At the DD-PBE0 on HSE06 geometries level, a nearest-neighbor V<sub>Al</sub>–Ga<sub>Al</sub> pair in AlN (charge -2, spin 1/2, about Cs symmetry, nucleus: N with 3 Al at 1.79 to 1.80 Å, 3.48 Å from the atom with the most spin, mean of 2 alike) shows an isotropic hyperfine parameter A<sub>iso</sub> of ¹⁴N of 2.01 MHz, a dipolar hyperfine coupling T of ¹⁴N (A∥ = A<sub>iso</sub> + 2T) of 1.51 MHz, a ¹⁴N nuclear quadrupole coupling constant of -0.52 MHz and a site spin magnetisation (Voronoi-cell integration) of 0.027 electrons.
According to PBEsol on HSE06 geometries, Au<sub>Ga</sub> in GaN (charge +1, spin 3/2, about C3v symmetry, nucleus: N with 3 Ga at 1.95 to 1.96 Å and 1 Au at 2.12 Å, 2.12 Å from the atom with the most spin, mean of 4 alike) has an isotropic hyperfine parameter A<sub>iso</sub> of ¹⁴N of 6.22 MHz, a dipolar hyperfine coupling T of ¹⁴N (A∥ = A<sub>iso</sub> + 2T) of 4.30 MHz, a ¹⁴N nuclear quadrupole coupling constant of 1.98 MHz and a site spin magnetisation (Voronoi-cell integration) of 0.386 electrons.